Q: What does DFT-PBEsol give for SrPtO3 (Imma) (+1% biaxial strain in the (100) plane)?
A: The energy relative to the unstrained structure is 2.369 meV/atom and the average in-plane normal stress (+ tensile, − compressive) is 3.041 GPa.

Task: estimate the DFT-PBEsol result for gallium antimonide (+0.8% biaxial strain in the (111) plane).
Answer: energy relative to the unstrained structure 1.164 meV/atom and average in-plane normal stress (+ tensile, − compressive) 0.857 GPa

Task: estimate the optPBE-vdW result for SnSi4Ge2C (Cm) (-4.5% biaxial strain in the (001) plane) (remark: doubtful).
Answer: energy relative to the unstrained structure 34.31 meV/atom

Q: What does SevenNet-0 (machine-learned potential) give for Ag2CdSiSSe3 (Cm) (+2% biaxial strain in the (001) plane, other dimensions held)?
A: The energy relative to the unstrained structure is 6.125 meV/atom and the average in-plane normal stress (+ tensile, − compressive) is 1.844 GPa.

Q: What does Tersoff (force field) give for zinc oxide (+1.5% shear strain between [1-100] and [11-20])?
A: The energy relative to the unstrained structure is 0.392 meV/atom and the tangential stress is 0.704 GPa.

Task: estimate the DFT-r2SCAN result for Mg2CdHgZn2Te6 (P2) (+2.4% biaxial strain in the (001) plane, other dimensions held).
Answer: energy relative to the unstrained structure 11.23 meV/atom and average in-plane normal stress (+ tensile, − compressive) 2.432 GPa

Q: What does SevenNet-l3i5 (machine-learned potential) give for V4NiPd (Cmmm) (+3% biaxial strain in the (001) plane, other dimensions held)?
A: The energy relative to the unstrained structure is 27.27 meV/atom and the average in-plane normal stress (+ tensile, − compressive) is 10.47 GPa.

Task: estimate the DFT (LDA) result for Mg2CdZn3Te6 (P3m1) (+2.4% biaxial strain in the (0001) plane, other dimensions held).
Answer: energy relative to the unstrained structure 11.28 meV/atom and average in-plane normal stress (+ tensile, − compressive) 2.350 GPa

Task: estimate the DFT-PBEsol result for MgCd3SSe3 (R3m) (+1% biaxial strain in the (0001) plane).
Answer: energy relative to the unstrained structure 1.453 meV/atom and average in-plane normal stress (+ tensile, − compressive) 0.866 GPa

Q: What does MACE-MPA-0 (machine-learned potential) give for TiMnRhGe (F-43m) (-0.8% biaxial strain in the (001) plane)?
A: The energy relative to the unstrained structure is 1.191 meV/atom and the average in-plane normal stress (+ tensile, − compressive) is -1.745 GPa.

Q: What does r2SCAN+D3(BJ) give for Hf2TiSe6 (R-3) (+3% biaxial strain in the (0001) plane, other dimensions held)?
A: The energy relative to the unstrained structure is 19.40 meV/atom and the average in-plane normal stress (+ tensile, − compressive) is 4.030 GPa.

Task: estimate the DFT-PBEsol result for ZrRhSb (F-43m) (+1.5% biaxial strain in the (110) plane, other dimensions held).
Answer: energy relative to the unstrained structure 9.091 meV/atom and average in-plane normal stress (+ tensile, − compressive) 4.855 GPa

Q: What does DFT-PBEsol give for luzonite-type In0.25Ga0.75N (-1% uniaxial strain along [110])?
A: The energy relative to the unstrained structure is 1.033 meV/atom and the σ_uniaxial (tensile > 0) is -2.384 GPa.

Task: estimate the SevenNet-0 (machine-learned potential) result for CaScCu2Pb2 (P-3m1) (+0.5% biaxial strain in the (0001) plane).
Answer: energy relative to the unstrained structure 0.439 meV/atom and average in-plane normal stress (+ tensile, − compressive) 0.622 GPa

Task: estimate the PET-MAD-S 1.6 (machine-learned potential) result for SrTe (P63/mmc) (+2.4% uniaxial strain along [11-20]).
Answer: energy relative to the unstrained structure 3.006 meV/atom and σ_uniaxial (tensile > 0) 1.067 GPa

Task: estimate the rev-vdW-DF2 result for SeS2 (C2) (+1.5% uniaxial strain along [010], other dimensions held) (remark: doubtful: it relaxed to a cell whose proportions differ from the given one's by over 8%).
Answer: energy relative to the unstrained structure 0.276 meV/atom and σ_uniaxial (tensile > 0) 0.282 GPa

Task: estimate the PET-MAD-S 1.6 (machine-learned potential) result for CdZn3S3Se (R3m) (+4.5% shear strain between [0001] and [11-20]).
Answer: energy relative to the unstrained structure 2.804 meV/atom and tangential stress 0.951 GPa

Q: What does BLYP give for rhombohedral potassium niobate (R3m) (+1.5% shear strain between [11-20] and [1-100])?
A: The energy relative to the unstrained structure is 0.538 meV/atom and the tangential stress is 0.908 GPa.

Q: What does DFT-r2SCAN give for InAl4SbAs4 (R3m) (+1% biaxial strain in the (11-20) plane, other dimensions held)?
A: The energy relative to the unstrained structure is 2.518 meV/atom and the average in-plane normal stress (+ tensile, − compressive) is 1.566 GPa.

Task: estimate the vdW-DF-C09 result for ordered Sr0.25Ca0.75O (Pm-3m) (+2% biaxial strain in the (001) plane).
Answer: energy relative to the unstrained structure 8.343 meV/atom and average in-plane normal stress (+ tensile, − compressive) 4.444 GPa

Task: estimate the DFT (LDA) result for In4BAs2PSb2 (Cm) (-2.4% biaxial strain in the (001) plane).
Answer: energy relative to the unstrained structure 10.52 meV/atom and average in-plane normal stress (+ tensile, − compressive) -2.779 GPa

Q: What does PBEsol+D3 give for HgZn3Se2Te2 (R3m) (+2% uniaxial strain along [1-100])?
A: The energy relative to the unstrained structure is 1.395 meV/atom and the σ_uniaxial (tensile > 0) is 0.899 GPa.

Q: What does DFT-PBEsol give for TiGeSi2O8 (Immm) (-1.6% biaxial strain in the (001) plane)?
A: The energy relative to the unstrained structure is 11.41 meV/atom and the average in-plane normal stress (+ tensile, − compressive) is -13.33 GPa.

Q: What does DFT-PBEsol give for ordered Cd0.625Hg0.375S (P3m1) (-3% biaxial strain in the (0001) plane)?
A: The energy relative to the unstrained structure is 13.41 meV/atom and the average in-plane normal stress (+ tensile, − compressive) is -2.865 GPa.

Q: What does DFT-r2SCAN give for 2H-gallium phosphide (+1% biaxial strain in the (11-20) plane)?
A: The energy relative to the unstrained structure is 2.463 meV/atom and the average in-plane normal stress (+ tensile, − compressive) is 1.926 GPa.

Q: What does DFT-PBEsol give for CaZrPbO5 (P-1) (+1.2% uniaxial strain along [100])?
A: The energy relative to the unstrained structure is 0.850 meV/atom and the σ_uniaxial (tensile > 0) is 1.619 GPa.

Task: estimate the GFN1-xTB (tight binding) result for SnSi2 (I-4m2) (+2% biaxial strain in the (001) plane, other dimensions held).
Answer: energy relative to the unstrained structure 9.526 meV/atom and average in-plane normal stress (+ tensile, − compressive) 2.885 GPa

Q: What does rSCAN give for MgBe2ZnS4 (P-42m) (-1% biaxial strain in the (001) plane)?
A: The energy relative to the unstrained structure is 1.361 meV/atom and the average in-plane normal stress (+ tensile, − compressive) is -1.185 GPa.

Q: What does DFT-HSE06 give for In2SnS (I-42d) (+1.5% uniaxial strain along [110])?
A: The energy relative to the unstrained structure is 1.368 meV/atom and the σ_uniaxial (tensile > 0) is 0.913 GPa.

Task: estimate the DFT-PBEsol result for KIF2 (P63/mmc) (+1.5% biaxial strain in the (10-10) plane).
Answer: energy relative to the unstrained structure 0.693 meV/atom and average in-plane normal stress (+ tensile, − compressive) 0.436 GPa

Task: estimate the LAK result for BaTeSe2 (P4mm) (-2% biaxial strain in the (001) plane).
Answer: energy relative to the unstrained structure 11.71 meV/atom and average in-plane normal stress (+ tensile, − compressive) -2.903 GPa

Task: estimate the vdW-DF2 result for SrPdH4 (Immm) (+4.5% shear strain between [001] and [100]).
Answer: energy relative to the unstrained structure 0.232 meV/atom and tangential stress 0.130 GPa